formula, symmetry, system, theory, remark, result
tetragonal La₃Ni₂S₆, I4/mmm, under biaxial strain of +1.2% in the (001) plane, HSE06, -, strain energy 3.725 meV per atom; average in-plane stress (σ_xx + σ_yy)/2 (tensile > 0) 2.221 GPa
tetragonal Pd₉CuSn₂, P4/mmm, -1% strain applied along the [110] axis, PET-OMat-S (machine-learned potential), -, strain energy 0.561 meV per atom; stress along the uniaxial loading direction (positive for tension) -1.152 GPa
tetragonal MnFe₆Co, P4/mmm, +1.5% strain applied along the [001] axis, MEAM (force field), -, strain energy 1.054 meV per atom; stress along the uniaxial loading direction (positive for tension) 1.877 GPa
MnFe3, R-3m, +1.2% uniaxial strain along [0001], PET-OMat-S (machine-learned potential), -, strain energy 1.315 meV per atom; stress along the uniaxial loading direction (positive for tension) 2.989 GPa
tetragonal Fe₂Ru₉Cu, P4/mmm, "biaxially strained by +1.5% in the (001) plane, cell otherwise fixed", MACE-MPA-0 (machine-learned potential), -, strain energy 10.22 meV per atom; average in-plane stress (σ_xx + σ_yy)/2 (tensile > 0) 7.832 GPa
orthorhombic PbSnMgTe₃, Imm2, "biaxially strained by +3% in the (100) plane, cell otherwise fixed", MACE-MPA-0 (machine-learned potential), -, strain energy 14.18 meV per atom; average in-plane stress (σ_xx + σ_yy)/2 (tensile > 0) 2.171 GPa
tetragonal manganese distannide (MnSn₂), I4/mcm, "+2.4% [001] uniaxial strain, lateral dimensions fixed", PBEsol, -, strain energy 6.011 meV per atom; stress along the uniaxial loading direction (positive for tension) 4.140 GPa
tetragonal WPd₃Cu₂, P4/mmm, under biaxial strain of -1% in the (001) plane, PET-OMAD-S (machine-learned potential), -, strain energy 1.642 meV per atom; average in-plane stress (σ_xx + σ_yy)/2 (tensile > 0) -1.993 GPa
monoclinic Mg₆Zn₃HgS₂Te₈, Cm, under biaxial strain of +2% in the (100) plane, PBEsol, -, strain energy 5.184 meV per atom; average in-plane stress (σ_xx + σ_yy)/2 (tensile > 0) 1.367 GPa
monoclinic In₂Al₄PSb₅, Cm, "biaxially strained by -3.6% in the (001) plane, cell otherwise fixed", r2SCAN, doubtful: two programs disagree under PBEsol, strain energy 35.42 meV per atom
tetragonal Mn₄NiAl₅, P4/mmm, under biaxial strain of +2% in the (100) plane, PET-OMat-S (machine-learned potential), -, strain energy 8.934 meV per atom; average in-plane stress (σ_xx + σ_yy)/2 (tensile > 0) 5.314 GPa
Cs2PbZn2S4, C2/m, -0.8% biaxial strain in the (001) plane, PET-OMat-S (machine-learned potential), -, strain energy 0.695 meV per atom; average in-plane stress (σ_xx + σ_yy)/2 (tensile > 0) -0.479 GPa
orthorhombic Nb₁₆CuPt, Cmmm, under biaxial strain of +1.6% in the (010) plane, PET-OMat-S (machine-learned potential), -, strain energy 4.083 meV per atom; average in-plane stress (σ_xx + σ_yy)/2 (tensile > 0) 2.298 GPa
tetragonal Mo2B, I4/mcm, -3% biaxial strain in the (100) plane, r2SCAN, -, strain energy 38.74 meV per atom; average in-plane stress (σ_xx + σ_yy)/2 (tensile > 0) -17.65 GPa
rhombohedral SnSb₃, R3̄m, +2% strain applied along the [112̄0] axis, SevenNet-l3i5 (machine-learned potential), -, strain energy 1.425 meV per atom; stress along the uniaxial loading direction (positive for tension) 0.719 GPa
ScInCS, P2/m, +1.5% uniaxial strain along [001], PET-MAD-S 1.6 (machine-learned potential), -, strain energy 1.991 meV per atom; stress along the uniaxial loading direction (positive for tension) 2.608 GPa